{"compound": "clean TiN(100)", "system": "reacted CF (split into C (on N and Ti) and F (on Ti)), coverage 0.86 × 10¹⁴ cm⁻²", "method": "r2SCAN on r2SCAN+rVV10 geometries", "remark": "other products may be lower", "work function after adsorption [eV]": 3.73}